First-principles data

HSE06 predicts that the V_O[0] defect (3-fold site) in LiO2 (P2_1/c, No. 14) (24 atoms per supercell) (remark: doubtful: a missing or small moment may come from starting with too little spin, or none) has a calculated widest band gap in the vicinity of the Fermi level of 3.357 eV and a calculated energy of the lowest unoccupied state relative to the highest occupied state of 1.969 eV.